First-principles data

With r2SCAN+rVV10, we obtain for amorphous 53.8Al$_{2}$O$_{3}$·33.8SiO$_{2}$·12.3TiO$_{2}$ (remark: a learned potential made the glass) a specific heat capacity in the harmonic approximation at 100 K of 0.231 J/g·K, a specific heat capacity in the harmonic approximation at 150 K of 0.397 J/g·K, a specific heat capacity in the harmonic approximation at 200 K of 0.543 J/g·K, a specific heat capacity in the harmonic approximation at 250 K of 0.663 J/g·K, a specific heat capacity in the harmonic approximation at 300 K of 0.760 J/g·K and a specific heat capacity in the harmonic approximation at 400 K of 0.897 J/g·K.